transition-state theory on optB88-vdW//r2SCAN+rVV10 run on bare W(110), reaction [C6H13S]* + HfCl4 → Cl* + [C6H13S]HfCl3 at a full inhibitor layer of hexanethiol (bound by HexSH → C6H13S* + ½ H2; 6.1 per nm²), 1.48 nm² cell, gas at 10 Pa (remark: not checked against measurements; a higher saddle may lie on the way; an unconfirmed saddle; with estimated vibrations) finished: Arrhenius activation energy of the reaction from the adsorbed state (250 °C) = 2.74 eV, log10 of the rate constant of the reaction from the adsorbed state in s⁻¹ (250 °C) = -14.6, log10 of the reaction probability per collision (250 °C) = -29.0
transition-state theory on HSE06-D3(BJ)//r2SCAN+rVV10 run on methylated amorphous SiO2 (a model of SiOCH), with 2.8 Si-CH3 and 1.4 OH per nm², reaction C-H* + RuO4 → C-(RuO4·H)*, 1.45 nm² cell, gas at 10 Pa (remark: r2SCAN+rVV10 missed its lab check on sticking probabilities; a lower, reacted state exists; one patch of a glass that a learned potential made; the slab may have a lower form) finished: Arrhenius activation energy of the reaction from the adsorbed state (250 °C) = 1.18 eV, log10 of the rate constant of the reaction from the adsorbed state in s⁻¹ (250 °C) = 0.1, log10 of the reverse rate constant in s⁻¹ (250 °C) = -12.3, log10 of the reaction probability per collision (250 °C) = -9.7
transition-state theory on rev-vdW-DF2//r2SCAN+rVV10 run on amorphous Si3N4 with 4.3 NH2 and 4.3 NH per nm², reaction Mo(PhEt)2 → Mo(PhEt)* + PhEt (Mo(PhEt)2 = bis(ethylbenzene)molybdenum) at a full inhibitor layer of butanal (bound by butanal → C4H8O*; 0.9 per nm²), 1.16 nm² cell, gas at 10 Pa (remark: not checked against measurements; crowded by its periodic images; from a constrained structure, not a true saddle; its edge-sharing tetrahedra may be unusually reactive; one patch of a glass that a learned potential made; the slab has a lower form; with estimated vibrations) finished: Arrhenius activation energy of the reaction from the adsorbed state (250 °C) = 1.51 eV, log10 of the rate constant of the reaction from the adsorbed state in s⁻¹ (250 °C) = -3.5
transition-state theory on rev-vdW-DF2//r2SCAN+rVV10 run on clean Cu(111), reaction Si2Cl6 → Si(SiCl3)Cl2* + Cl* at a full inhibitor layer of butanethiol (bound by BuSH → C4H9S* + ½ H2; 6.1 per nm²), 1.48 nm² cell, gas at 10 Pa (remark: not checked against measurements; a surface atom is drawn up, over an unknown barrier; from a constrained structure, not a true saddle; its electronic state is in doubt; with estimated vibrations) finished: Arrhenius activation energy of the reaction from the adsorbed state (400 °C) = 2.44 eV, log10 of the rate constant of the reaction from the adsorbed state in s⁻¹ (400 °C) = -5.2, log10 of the reaction probability per collision (400 °C) = -20.6